| compound | space group | method | density [g/cm³] |
|---|---|---|---|
| RbCrCl₃ (rubidium chromium chloride) | I4/mcm, tetragonal | r²SCAN+U | 3.18 |